First-principles data

According to r²SCAN+rVV10, the reaction Mg-O-H* + Hf(NMe2)4 → Mg-O-Hf(NMe2)3* + HNMe2 (next cycle's ligand exchange; following O-H* + MgCp2 → O-Mg(C5H5)* + CpH and then O-Mg(C5H5)* + H2O → O-Mg(OH)* + CpH; the grafted Mg is bonded to two O and one OH of the surface) on hydroxylated (101) surface of α-cristobalite SiO2, 4.9 OH nm⁻², all single silanols (A = 1.63 nm² per surface cell) (remark: the reference surface relaxed to a lower form) has a zero-point correction to E_TS, with the separated reactants as the zero of energy of -0.14 eV and a ZPE(separated products) − ZPE(separated reactants) of -0.04 eV.